Relaxed structures from a DFT study of B on Si's site next to Si on Hf's site in HfSiO4 (I41/amd)

They can include metastable forms, forms that only their symmetry keeps from distorting, and reference structures, such as a clean host or a free molecule. Many lattices were held, and may come from another functional. Learned potentials proposed many of the starting structures, and made any amorphous part.

A supercell with the defect (1 B, 15 Hf, 64 O and 16 Si atoms, charge -2, net moment 1 μB), relaxed in r2SCAN:
96
Lattice="-6.5812 -6.5812 -5.9708 -6.5812 6.5812 5.9708 -6.5812 6.5812 -5.9708" pbc="T T T"
O -13.173 0.428 -10.778
Si -13.161 1.645 -9.706
O -14.362 1.648 -8.623
O -11.946 1.633 -8.628
Hf -9.871 1.631 -8.215
O -9.871 -0.501 -7.804
O -16.452 3.731 -7.81
O -9.871 -2.969 -7.703
O -9.872 3.667 -7.747
O -13.15 3.72 -7.127
Si -9.871 -1.679 -6.696
Hf -13.185 1.644 -6.702
Si -9.871 4.929 -6.723
Si -16.453 4.953 -6.733
O -11.091 1.61 -6.296
O -8.651 1.61 -6.296
O -17.68 4.991 -5.672
O -15.226 4.991 -5.671
O -11.091 -1.651 -5.628
O -8.651 -1.651 -5.628
O -11.086 4.93 -5.628
O -8.657 4.93 -5.628
Hf -6.561 -1.641 -5.217
Si -9.871 1.634 -5.221
Hf -13.161 4.933 -5.222
Hf -6.582 4.933 -5.222
O -6.58 -3.718 -4.804
O -13.202 0.437 -4.782
O -6.54 0.438 -4.782
O -13.179 2.858 -4.793
O -6.562 2.858 -4.793
O -13.152 7.009 -4.807
O -9.872 0.413 -4.152
O -9.872 2.869 -4.165
O -16.453 7.01 -4.151
O -9.872 7.089 -4.201
Hf -16.452 4.877 -3.77
Hf -9.871 4.998 -3.762
Hf -9.871 -1.7 -3.746
Si -13.197 1.653 -3.684
Si -6.545 1.654 -3.685
Si -13.163 8.226 -3.735
O -5.374 -1.664 -3.322
O -7.795 -1.649 -3.307
O -14.381 4.928 -3.314
O -11.954 4.95 -3.313
O -7.789 4.95 -3.313
O -5.361 4.929 -3.314
O -11.922 1.642 -2.667
O -7.821 1.642 -2.667
O -14.378 8.214 -2.657
O -11.962 8.229 -2.652
O -14.329 1.686 -2.54
O -5.414 1.687 -2.54
Hf -9.871 8.23 -2.294
Si -6.576 -1.645 -2.235
Hf -9.871 1.653 -2.247
Si -13.168 4.939 -2.234
Si -6.575 4.939 -2.234
O -9.871 3.734 -1.854
O -3.29 -0.468 -1.83
O -9.871 -0.427 -1.846
O -9.871 6.153 -1.846
Si -3.291 1.841 -1.526
O -6.573 -0.438 -1.152
O -13.174 6.156 -1.158
O -6.569 6.156 -1.158
O -13.174 10.301 -1.156
O -13.162 3.737 -1.146
O -6.581 3.737 -1.146
Si -9.871 4.933 -0.758
Hf -13.202 1.65 -0.748
Hf -6.541 1.649 -0.748
Hf -13.139 8.226 -0.732
O -11.088 8.241 -0.372
O -8.655 8.241 -0.371
O -11.091 1.655 -0.331
O -8.651 1.655 -0.33
O -4.412 1.695 -0.192
O -2.169 1.695 -0.193
O -11.103 4.894 0.293
O -8.64 4.894 0.294
Si -9.872 8.233 0.741
Si -9.871 1.662 0.752
Hf -6.6 4.939 0.754
B -3.29 1.659 0.88
O -6.581 2.863 1.167
O -9.872 6.907 1.611
O -9.872 9.554 1.634
O -3.29 2.798 1.792
O -9.871 2.869 1.839
Hf -9.871 5.035 2.266
O -7.787 4.916 2.649
O -5.366 4.931 2.664
Si -6.585 4.936 3.736
O -6.588 6.143 4.819

A supercell with the defect (1 B, 15 Hf, 64 O and 16 Si atoms, charge -2, net moment 1 μB), relaxed in HSE06:
96
Lattice="-6.5812 -6.5812 -5.9708 -6.5812 6.5812 5.9708 -6.5812 6.5812 -5.9708" pbc="T T T"
O -13.17 0.429 -10.781
Si -13.16 1.644 -9.707
O -14.359 1.648 -8.622
O -11.948 1.632 -8.627
Hf -9.871 1.631 -8.216
O -9.871 -0.506 -7.807
O -16.452 3.734 -7.813
O -9.872 -2.968 -7.693
O -9.871 3.658 -7.744
O -13.149 3.723 -7.125
Si -9.871 -1.675 -6.691
Hf -13.185 1.644 -6.703
Si -9.871 4.919 -6.723
Si -16.452 4.952 -6.734
O -11.089 1.609 -6.298
O -8.654 1.609 -6.298
O -17.676 4.988 -5.67
O -15.228 4.988 -5.67
O -11.089 -1.649 -5.623
O -8.653 -1.65 -5.623
O -11.083 4.928 -5.625
O -8.66 4.928 -5.625
Hf -6.559 -1.642 -5.217
Si -9.871 1.634 -5.222
Hf -13.16 4.933 -5.223
Hf -6.583 4.933 -5.223
O -6.578 -3.721 -4.807
O -13.201 0.44 -4.784
O -6.541 0.439 -4.784
O -13.177 2.855 -4.796
O -6.565 2.855 -4.796
O -13.153 7.011 -4.811
O -9.871 0.416 -4.15
O -9.871 2.866 -4.164
O -16.453 7.012 -4.152
O -9.871 7.093 -4.197
Hf -16.452 4.875 -3.777
Hf -9.871 4.998 -3.762
Hf -9.871 -1.699 -3.744
Si -13.192 1.653 -3.685
Si -6.55 1.653 -3.685
Si -13.164 8.226 -3.736
O -7.792 -1.651 -3.308
O -5.377 -1.662 -3.324
O -14.379 4.926 -3.316
O -5.363 4.926 -3.317
O -11.957 4.951 -3.316
O -7.785 4.95 -3.316
O -11.919 1.641 -2.667
O -7.823 1.641 -2.666
O -14.376 8.213 -2.656
O -11.965 8.229 -2.652
O -14.316 1.687 -2.536
O -5.427 1.686 -2.536
Hf -9.871 8.231 -2.298
Si -6.576 -1.646 -2.235
Hf -9.871 1.654 -2.248
Si -13.168 4.939 -2.235
Si -6.574 4.939 -2.235
O -9.871 3.737 -1.857
O -9.871 6.151 -1.85
O -3.29 -0.485 -1.833
O -9.871 -0.43 -1.847
Si -3.291 1.858 -1.505
O -6.575 -0.441 -1.15
O -13.175 6.153 -1.157
O -6.567 6.153 -1.157
O -13.175 10.304 -1.154
O -13.161 3.74 -1.145
O -6.582 3.74 -1.145
Hf -13.196 1.65 -0.751
Hf -6.547 1.65 -0.751
Si -9.871 4.935 -0.759
Hf -13.139 8.225 -0.733
O -11.086 8.242 -0.375
O -8.656 8.242 -0.376
O -11.088 1.656 -0.333
O -8.655 1.656 -0.333
O -4.408 1.699 -0.184
O -2.173 1.699 -0.185
O -11.101 4.897 0.293
O -8.641 4.897 0.293
Si -9.871 8.235 0.737
Si -9.872 1.663 0.752
Hf -6.602 4.939 0.754
B -3.29 1.661 0.883
O -6.584 2.861 1.164
O -9.871 6.907 1.605
O -9.871 9.555 1.631
O -3.29 2.795 1.799
O -9.871 2.866 1.841
Hf -9.871 5.044 2.267
O -7.785 4.92 2.647
O -5.369 4.931 2.663
Si -6.585 4.936 3.736
O -6.587 6.14 4.821

A supercell with the defect (1 B, 15 Hf, 64 O and 16 Si atoms, charge -2, net moment 1 μB), relaxed in PBEsol:
96
Lattice="-6.5812 -6.5812 -5.9708 -6.5812 6.5812 5.9708 -6.5812 6.5812 -5.9708" pbc="T T T"
O -13.166 0.425 -10.784
Si -13.158 1.646 -9.703
O -14.363 1.648 -8.614
O -11.943 1.638 -8.614
Hf -9.871 1.637 -8.209
O -9.872 -0.486 -7.805
O -16.452 3.725 -7.821
O -9.871 3.703 -7.775
O -9.872 -2.968 -7.739
O -13.151 3.719 -7.116
Si -9.872 -1.691 -6.707
Hf -13.186 1.646 -6.701
Si -16.453 4.95 -6.733
Si -9.871 4.957 -6.725
O -11.093 1.627 -6.304
O -8.65 1.627 -6.305
O -17.682 4.99 -5.662
O -15.223 4.991 -5.662
O -11.093 -1.654 -5.622
O -8.65 -1.654 -5.622
O -11.089 4.939 -5.624
O -8.654 4.939 -5.623
Hf -6.566 -1.64 -5.217
Si -9.871 1.641 -5.218
Hf -13.164 4.933 -5.221
Hf -6.579 4.933 -5.221
O -6.579 -3.715 -4.811
O -13.205 0.436 -4.791
O -6.538 0.436 -4.791
O -13.191 2.859 -4.798
O -6.552 2.859 -4.798
O -13.157 7.007 -4.814
O -9.871 2.875 -4.15
O -9.871 7.086 -4.197
O -9.872 0.414 -4.143
O -16.453 7.006 -4.135
Hf -9.872 -1.706 -3.753
Hf -16.453 4.872 -3.758
Hf -9.871 5.004 -3.762
Si -13.211 1.651 -3.68
Si -6.532 1.651 -3.68
Si -13.166 8.227 -3.733
O -5.37 -1.658 -3.327
O -7.796 -1.649 -3.318
O -14.381 4.933 -3.324
O -11.95 4.949 -3.322
O -7.793 4.949 -3.322
O -5.362 4.933 -3.324
O -11.933 1.644 -2.652
O -7.81 1.644 -2.652
O -14.382 8.219 -2.643
O -11.961 8.229 -2.643
O -14.355 1.673 -2.528
O -5.389 1.672 -2.528
Hf -9.871 8.23 -2.302
Si -6.577 -1.644 -2.234
Hf -9.872 1.651 -2.246
Si -13.167 4.938 -2.234
Si -6.576 4.938 -2.234
O -9.872 -0.429 -1.857
O -9.871 3.731 -1.862
O -9.871 6.156 -1.854
O -3.29 -0.41 -1.828
Si -3.29 1.761 -1.575
O -6.575 -0.435 -1.141
O -13.163 3.733 -1.138
O -6.581 3.733 -1.138
O -13.174 6.157 -1.146
O -6.569 6.157 -1.147
O -13.174 10.3 -1.146
Si -9.872 4.932 -0.759
Hf -13.208 1.649 -0.74
Hf -6.535 1.649 -0.74
Hf -13.138 8.227 -0.73
O -11.089 8.237 -0.383
O -8.653 8.237 -0.384
O -11.094 1.651 -0.34
O -8.649 1.651 -0.34
O -4.412 1.676 -0.195
O -2.168 1.676 -0.195
O -11.104 4.888 0.306
O -8.639 4.889 0.306
Si -9.871 8.231 0.736
Si -9.872 1.655 0.752
Hf -6.596 4.941 0.754
B -3.29 1.655 0.862
O -6.583 2.867 1.16
O -9.872 6.901 1.618
O -9.871 9.555 1.635
O -3.29 2.797 1.788
O -9.872 2.868 1.848
Hf -9.872 5.023 2.252
O -7.792 4.924 2.643
O -5.366 4.932 2.653
Si -6.585 4.937 3.737
O -6.587 6.146 4.83

A supercell with the defect (1 B, 15 Hf, 64 O and 16 Si atoms, charge -2, net moment 1 μB), relaxed in RPBE:
96
Lattice="-6.5812 -6.5812 -5.9708 -6.5812 6.5812 5.9708 -6.5812 6.5812 -5.9708" pbc="T T T"
O -13.168 0.422 -10.774
Si -13.158 1.646 -9.704
O -14.367 1.647 -8.622
O -11.939 1.641 -8.624
Hf -9.871 1.641 -8.21
O -9.872 -0.479 -7.793
O -16.452 3.721 -7.812
O -9.871 3.722 -7.771
O -9.872 -2.974 -7.738
O -13.151 3.715 -7.126
Si -9.872 -1.698 -6.713
Hf -13.187 1.646 -6.699
Si -16.452 4.949 -6.732
Si -9.871 4.974 -6.725
O -11.096 1.633 -6.296
O -8.647 1.633 -6.296
O -17.685 4.989 -5.671
O -15.219 4.989 -5.671
O -11.096 -1.656 -5.635
O -8.647 -1.656 -5.635
O -11.093 4.944 -5.635
O -8.65 4.944 -5.634
Hf -6.568 -1.64 -5.217
Si -9.871 1.643 -5.218
Hf -13.166 4.933 -5.22
Hf -6.577 4.933 -5.22
O -6.583 -3.711 -4.802
O -13.205 0.432 -4.781
O -6.539 0.432 -4.782
O -13.194 2.862 -4.786
O -6.55 2.862 -4.787
O -13.155 7.004 -4.804
O -9.872 0.41 -4.155
O -9.872 2.88 -4.16
O -9.871 7.082 -4.205
O -16.453 7.003 -4.142
Hf -9.872 -1.708 -3.757
Hf -9.871 5.005 -3.762
Si -13.217 1.65 -3.679
Si -6.526 1.649 -3.679
Hf -16.453 4.867 -3.749
Si -13.166 8.227 -3.733
O -5.365 -1.656 -3.315
O -7.8 -1.65 -3.309
O -14.383 4.936 -3.313
O -11.945 4.947 -3.312
O -7.798 4.947 -3.312
O -5.36 4.935 -3.313
O -11.935 1.644 -2.662
O -7.809 1.644 -2.662
O -14.385 8.222 -2.654
O -11.957 8.228 -2.651
O -14.372 1.664 -2.543
O -5.372 1.664 -2.543
Hf -9.871 8.229 -2.301
Si -6.578 -1.645 -2.234
Hf -9.872 1.65 -2.246
Si -13.166 4.938 -2.234
Si -6.577 4.938 -2.234
O -9.871 3.726 -1.851
O -9.871 -0.426 -1.848
O -3.289 -0.373 -1.806
O -9.871 6.159 -1.842
Si -3.289 1.725 -1.58
O -6.577 -0.432 -1.152
O -13.174 6.16 -1.156
O -6.569 6.16 -1.156
O -13.173 10.296 -1.156
O -13.163 3.728 -1.149
O -6.581 3.728 -1.149
Si -9.871 4.931 -0.758
Hf -13.214 1.648 -0.744
Hf -6.529 1.648 -0.745
Hf -13.138 8.227 -0.729
O -11.092 8.235 -0.37
O -8.651 8.234 -0.37
O -11.099 1.65 -0.33
O -8.644 1.651 -0.33
O -4.413 1.664 -0.199
O -2.167 1.664 -0.198
O -11.106 4.89 0.299
O -8.637 4.89 0.299
Si -9.871 8.231 0.743
Si -9.871 1.654 0.752
Hf -6.594 4.941 0.753
B -3.29 1.651 0.856
O -6.578 2.87 1.169
O -9.872 6.909 1.63
O -9.871 9.551 1.64
O -3.29 2.798 1.774
O -9.872 2.874 1.837
Hf -9.872 5.026 2.251
O -7.797 4.926 2.655
O -5.362 4.932 2.662
Si -6.584 4.937 3.737
O -6.586 6.149 4.819
